First-principles data

| Formula | Symmetry | System | Functional | Remark | Result |
|---|---|---|---|---|---|
| yttrium cobalt silicide YCoSi | P4/nmm | (100) surface plane, 7.8 Å thick film | PBEsol | - | calculated bandgap 0.0 eV |
| BaNd2CoO5 | Immm | (100) surface, 3.7 Å film | PET-OMat-S (machine-learned potential) | - | surface energy γ 0.9 J/m² |
| Hf4S4SeTe3 | P1 | Sb_Te (site 3 of 3), 1 out of 6 | MACE-MPA-0 (machine-learned potential) | doubtful: it includes the strain energy of another functional's geometry | energy of substitution 1.4 eV |
| Ta5Mo2 | C2/m | (001) surface, 21.5 Å film | HSE06 | - | calculated bandgap 0.0 eV |